Calculated properties

PET-OMAD-S (machine-learned potential) run on Mg3HfZr5 (Cm) finished: GH = 24.82 GPa, VRH Young's modulus = 65.64 GPa, frequency of the highest optical mode at Γ in the computed cell = 218.4 cm⁻¹, enthalpy of mixing ΔH_mix from the R-3m end members MgZr2 and MgHf2 = -0.155 meV atom⁻¹, Hill-averaged Poisson ratio = 0.322, longitudinal wave velocity of the polycrystalline aggregate = 4.028 km/s
PET-MAD-S 1.6 (machine-learned potential) run on CsRbN3I (P4212) finished: GH = 9.07 GPa, VRH Young's modulus = 22.81 GPa, frequency of the highest optical mode at Γ in the computed cell = 2121 cm⁻¹, enthalpy of mixing ΔH_mix from the P4/mbm end members Rb2N3I and Cs2N3I = 6.007 meV atom⁻¹, Hill-averaged Poisson ratio = 0.257, longitudinal wave velocity of the polycrystalline aggregate = 2.722 km/s